Mo4AlGeC2 (space group P-6m2, #187), -2.4% biaxial strain parallel to (10-10) by HSE06 -> calculated band gap 0.00 eV